DFT results

With r2SCAN meta-GGA, we obtain for Li on Ru's site in amorphous Ru70Ta30 (mean over sites) (remark: a learned potential made the glass) a QB(Li) of 0.82 e, an atomic volume of Li from Bader analysis of 2.7 Å^3, a Li magnetic moment of 0 Bohr magnetons and a separation of the lithium atom from its closest neighbor of 2.44 Å. Calculations on an extra Li atom in amorphous Ni55W45 (relaxed from the largest voids, mean over sites) with r2SCAN meta-GGA (remark: a learned potential made the glass) yield a QB(Li), relaxed site of 0.81 e, a Li Bader volume at the local minimum of 2.6 Å^3, a local moment on the Li atom at its resting site of 0 Bohr magnetons and a nearest-neighbour distance from Li at its equilibrium position of 2.21 Å. Calculations on Li_Ta substitutional defect in amorphous Cu₅₀Ta₅₀ (mean value over the sites sampled) with r2SCAN meta-GGA (remark: a learned potential made the glass) yield a QB(Li) of 0.83 e, an atomic volume of Li from Bader analysis of 3.1 Å^3, a Li magnetic moment of 0 Bohr magnetons and a separation of the lithium atom from its closest neighbor of 2.45 Å. With r2SCAN meta-GGA, we obtain for Li diffusion via vacancies in Ti₂CN [I4₁/amd] (ordered alloy, substitutional on the Ti site, paired with a Ti vacancy) a lithium Bader net charge in the minimum-energy state of 0.88 e, a Li magnetic moment in the lowest-energy configuration of 0 Bohr magnetons, a defect-induced volume change upon relaxation, lowest-energy state of -2.5 Å^3, a shortest Li–C interatomic distance in the most stable configuration of 2.18 Å and a shortest Li–N interatomic distance in the most stable configuration of 2.18 Å. With r2SCAN meta-GGA, we obtain for Li diffusion via vacancies in intermetallic Ni₂Al₃ [P3̄m1] (on the Al sublattice, in a pair with one Al vacancy) a QTAIM (Bader) net atomic charge of Li at the saddle point of 0.83 e, a magnetic moment of Li at the transition state of 0 Bohr magnetons, a relaxation volume ΔV_rel at the transition state of -1.9 Å^3, a minimum Li-Ni distance at the transition state of 2.46 Å and a minimum Li-Al distance at the transition state of 2.67 Å. Calculations on the v(N)–Li(Al) center in aluminum nitride AlN (charge -1, atom: Li with 3 N at 1.97 to 1.99 Å, part of the defect) with r2SCAN meta-GGA (remark: the vacancy's electrons may be shared out unevenly) yield a ground-state Bader charge of Li of 0.83 e. With r2SCAN meta-GGA, we obtain for the Li(Mg)–Al(Mg) center in magnesium oxide MgO (charge 0, atom: Li with 6 O at 2.13 to 2.18 Å, part of the defect) a ground-state Bader charge of Li of 0.86 e.